DFT results

| formula | symmetry | case | method | result |
|---|---|---|---|---|
| Na2TaNbO6 | R3 | uniaxial strain ε = +0.5% along [0001] | DFT-PBEsol | average electron effective mass 0.71 m_e |
| ZrTa3Nb4N8 | P3m1 | at 3 gigapascals | DFT (r2SCAN) | lattice constant a 2.975 Å; unit cell dimension c 22.33 Å; mass per unit volume 10.84 g/cm^3; mean nearest-neighbor separation 2.201 Å; shortest Nb–neighbor distance in the first coordination shell 2.171 Å; longest Nb bond length in the first coordination shell 2.225 Å |
| TiSnS4 | - | two-dimensional structure, keeping the TiSnSe4 lattice | DFT-PBEsol | ionization potential (IP) 6.49 eV |
| Cs2K3AgO2Te | P-4m2 | - | DFT (r2SCAN) | mass per unit volume 3.505 g/cm^3; mean nearest-neighbor separation 2.659 Å; lattice constant a 5.756 Å; unit cell dimension c 9.302 Å; avg. NN distance at the Ag site (2 neighbors) 2.017 Å |